DFT results

FePt2Ni intermetallic (space group Pmmm, no. 47) by PBEsol+SOC → net magnetic moment μ 0.98 μB/atom
SnMnInTlI6 (space group R3, no. 146) by HSE06 → net magnetic moment μ 0.50 μB/atom
HfFe2Pd9 intermetallic (space group P4/mmm, no. 123), (110)-plane biaxial strain: +2% by AM05 → net magnetic moment μ 0.72 μB/atom
Ca2V3O8 (space group C2/m), +1.5% biaxial strain in the (001) plane by HISS → net magnetic moment μ 0.23 μB/atom
Ba2FePtO6 (barium iron platinum oxide) (space group Fm-3m, no. 225) by r2SCAN → net magnetic moment μ 0.60 μB/atom
YUO4 (yttrium uranium oxide) (space group P4/mmm, no. 123), (001)-plane biaxial strain: +2.4% by rVV10+U → net magnetic moment μ 0.17 μB/atom
Zr2Mo2CrC5 (zirconium molybdenum chromium carbide) (space group R3m, no. 160), uniaxial [0001] strain of +2% by BEEF-vdW → net magnetic moment μ 0.20 μB/atom
UPdBi2 intermetallic (space group P4/nmm, no. 129) by r2SCAN → net magnetic moment μ 0.00 μB/atom
cubic GaMn3 (space group Fm-3m, no. 225), (111)-plane biaxial strain: +2% by r2SCAN → net magnetic moment μ 0.95 μB/atom [experiment: GaMn3 (cubic D0_3, Fm-3m): saturation moment per atom = 0.133 μB (film, 300 K, on V-buffered MgO, possible atomic disorder)]
MnSn2TaO8 (manganese tin tantalum oxide) (space group Immm, no. 71) by r2SCAN+rVV10 → net magnetic moment μ 0.33 μB/atom
MgMn2Hg2Te5 (magnesium manganese mercury telluride) (space group Cm, no. 8), FM spin arrangement by AM05 → net magnetic moment μ 1.00 μB/atom
TiMnFePt intermetallic (space group F-43m, no. 216), (001)-plane biaxial strain: +2.25% by rVV10 → net magnetic moment μ 1.25 μB/atom
Ir2RhCo4Ni intermetallic (space group P4/mmm, no. 123) by r2SCAN+SOC → net magnetic moment μ 1.35 μB/atom
Cr5NiSe8 (space group P2/m), on the lattice of Cr5NiS8 by HSE06 (remark: doubtful) → net magnetic moment μ 1.00 μB/atom
ZrMnZn3Hg (space group R3m), +2.4% uniaxial strain along [0001] by HSE06 → net magnetic moment μ 0.40 μB/atom
Fe3N8 (iron nitride) (space group R-3m, no. 166), moments aligned in the same direction by HSE06 → net magnetic moment μ 0.24 μB/atom